{"formula": "Cs₂HgPbF₆", "sg": "P4/mmm", "case": "1/1 SL", "xc": "DFT (PBE)", "volume [Å3/atom]": 22.0}
{"formula": "BaSrO₄", "sg": "Pmmn", "case": "2/2 SL", "xc": "r2SCAN meta-GGA", "volume [Å3/atom]": 15.2}
{"formula": "HfSTe", "case": "atomically thin sheet, bilayer, parallel stacking, Te over S", "xc": "PBE+D3(BJ)", "remark": "doubtful", "work function Φ [eV]": 4.81}
{"formula": "PtPdTe₂Se₂", "sg": "P2/m", "case": "1/1 SL", "xc": "PET-MAD-S 1.6 (machine-learned potential)", "volume [Å3/atom]": 23.5}
{"formula": "PdRuFe4", "sg": "Cmme", "case": "2 + 2 superlattice", "xc": "MACE-MPA-0 (machine-learned potential)", "volume [Å3/atom]": 13.2}
{"formula": "ZrSnSe₂S₂", "sg": "Cmm2", "case": "4/4 SL", "xc": "DFT (PBEsol)", "density of electronic states g(E) within roughly 0.4 eV on either side of the Fermi level [states/eV per atom]": 0.211}
{"formula": "Ag₂CuIn", "sg": "Pmm2", "xc": "DFT (PBE)", "density of electronic states g(E) within roughly 0.4 eV on either side of the Fermi level [states/eV per atom]": 0.294}
{"formula": "Cs₂MgCdBr₆", "sg": "P6̄m2", "case": "2/2 SL", "xc": "DFT (PBEsol)", "ρ_calc [g/cm³]": 4.457, "⟨dNN⟩ [angstrom]": 2.917, "a-axis lattice constant [angstrom]": 7.588, "unit cell dimension c [angstrom]": 13.18, "mean interatomic distance between cadmium and its 6 nearest neighbouring atoms [angstrom]": 2.758, "mean interatomic distance between magnesium and its 6 nearest neighbouring atoms [angstrom]": 2.670}
{"formula": "dibismuth tritelluride", "case": "atomically thin sheet, parallel-stacked bilayer with Te directly above non-interfacial Te", "xc": "RPBE+D3", "ionisation energy [eV]": 4.22}
{"formula": "bismuth sulphide", "case": "atomically thin sheet", "xc": "HSE06@PBE", "calculated direct band gap [eV]": 2.017}
{"formula": "Al2Ga2P2AsSb", "sg": "P-4", "case": "2 + 2 superlattice", "xc": "RPBE+D3", "calculated Eg [eV]": 1.11}
{"formula": "BaSrPt₂As₂", "sg": "P6̄m2", "case": "4/4 SL", "xc": "DFT (PBE)", "remark": "doubtful: it includes the strain energy of another functional's geometry", "formation enthalpy [eV atom⁻¹]": -0.93}